GaP(110)/AgAlTe2(101); r2SCAN+rVV10; ideal work of separation (W_sep) 0.506 J m⁻²; shortest interatomic distance across the interface 2.38 angstrom; interfacial dipole 0.107 eV
MgO2H2(0001)/CdTe(111)B interface, coincidence cell 2; r2SCAN+rVV10 with HSE06 band edges; valence-band edge of MgO2H2 above that of CdTe -2.97 eV; conduction-band edge of MgO2H2 above that of CdTe 2.28 eV